DFT results

amorphous SiO₂ with 4.1 OH/nm², band of the O-H stretch of hydrogen-bonded OH bonded to Si (the lower in wavenumber of 2 such; one mode per cell) at the reacting site before the step O-H* + O-Si(nPr)Cl2* → (O)2Si(nPr)Cl* + HCl (earlier: Si(nPr)Cl3 binds at O-H and loses Cl as HCl), 1.5 nm² supercell by rev-vdW-DF2 (remark: one small patch, and a learned potential made the glass) -> average length of the stretching bonds 0.989 Å